Simulation summary

crystal, method, remark, result
Fe52Co18B8P22 amorphous alloy (at.%), r2SCAN, a learned potential made the glass, density 7.05 g/cm³
a-Ge14Si19Se31S36 (at.%), r2SCAN+rVV10, a learned potential made the glass, density 2.888 g/cm³; Young's modulus 13.101 GPa; mean coordination 2.643; mean bond length 2.246 Å; formation energy -0.408 eV/atom
amorphous Sb42Ge25Te33, r2SCAN+rVV10, a learned potential made the glass, density 5.849 g/cm³; Young's modulus 30.154 GPa; mean coordination 3.017; mean bond length 2.781 Å; formation energy 0.084 eV/atom
amorphous Si64Al36 oxynitride with 42% N, r2SCAN+rVV10, a learned potential made the glass, density 2.893 g/cm³; Young's modulus 161.935 GPa; mean coordination of the cations 4.100; mean bond length 1.747 Å; formation energy -2.155 eV/atom
Zr36Ir26Cu21Ta17 amorphous alloy (at.%), r2SCAN, a learned potential made the glass, density 11.9 g/cm³
a-(HfO2)0.611(Ta2O5)0.201(Al2O3)0.153(Sc2O3)0.035, r2SCAN+rVV10, a learned potential made the glass, density 7.764 g/cm³; Young's modulus 132.860 GPa; mean coordination of the cations 5.863; mean bond length 2.020 Å; formation energy -3.402 eV/atom
Co53Fe27Hf14Si6 amorphous alloy (at.%), r2SCAN, a learned potential made the glass, density 9.59 g/cm³
a-(SiO2)0.969(Ta2O5)0.031, a learned potential, -, density 2.472 g/cm³; number density 64.597 atoms/nm³; mean coordination of the cations 4.060
amorphous Ge25As24Te51, r2SCAN+rVV10, a learned potential made the glass, density 5.27 g/cm³
amorphous Al74P26 oxide, r2SCAN+rVV10, a learned potential made the glass, density 2.915 g/cm³; Young's modulus 109.729 GPa; mean coordination of the cations 4.370; mean bond length 1.736 Å; formation energy -2.986 eV/atom
a-Ge29Sb14Se57 (at.%), r2SCAN+rVV10, a learned potential made the glass, density 4.810 g/cm³; Young's modulus 23.632 GPa; mean coordination 2.760; mean bond length 2.499 Å; formation energy -0.165 eV/atom
a-As49Se51 (at.%), a learned potential, -, density 4.270 g/cm³; number density 33.404 atoms/nm³; mean coordination 2.503
a-(SnO2)0.81(In2O3)0.125(Al2O3)0.065, r2SCAN+rVV10, a learned potential made the glass, density 6.42 g/cm³
amorphous Sb19Si18Te38.4Se24.6, a learned potential, -, density 4.571 g/cm³; number density 28.488 atoms/nm³; mean coordination 2.682
a-(La2O3)0.374(HfO2)0.473(Al2O3)0.153, r2SCAN+rVV10, a learned potential made the glass, density 6.723 g/cm³; Young's modulus 97.464 GPa; mean coordination of the cations 6.150; mean bond length 2.280 Å; formation energy -3.657 eV/atom
a-(HfO2)0.425(ZrO2)0.324(La2O3)0.117(MgO)0.134, r2SCAN+rVV10, a learned potential made the glass, density 7.06 g/cm³
Fe80P20 amorphous alloy, r2SCAN, a learned potential made the glass, density 7.11 g/cm³
W51Zr13B36 amorphous alloy (at.%), r2SCAN, a learned potential made the glass, density 13.5 g/cm³
a-Al0.67Si0.21Ca0.12O1.048N0.331, r2SCAN+rVV10, a learned potential made the glass, density 3.002 g/cm³; Young's modulus 142.314 GPa; mean coordination of the cations 4.536; mean bond length 1.905 Å; formation energy -2.694 eV/atom
Fe80Si7B8P5 amorphous alloy (at.%), r2SCAN, a learned potential made the glass, density 7.151 g/cm³; mean coordination 12.216; mean bond length 2.528 Å; formation energy -0.024 eV/atom
Co48Fe30Nb11P11 amorphous alloy (at.%), r2SCAN, a learned potential made the glass, density 8.10 g/cm³
"a-HfO2–ZrO2 (60 mol% HfO2, 40 mol% ZrO2)", r2SCAN+rVV10, a learned potential made the glass, density 7.934 g/cm³; Young's modulus 153.623 GPa; mean coordination of the cations 6.515; mean bond length 2.119 Å; formation energy -3.702 eV/atom
a-Si0.69Zr0.18Al0.13O0.63N0.87, r2SCAN+rVV10, a learned potential made the glass, density 3.405 g/cm³; Young's modulus 168.207 GPa; mean coordination of the cations 4.372; mean bond length 1.841 Å; formation energy -1.934 eV/atom
a-(SiO2)0.57(CaO)0.43, r2SCAN+rVV10, a learned potential made the glass, density 2.694 g/cm³; Young's modulus 65.406 GPa; mean coordination of the cations 4.879; mean bond length 2.028 Å; formation energy -3.169 eV/atom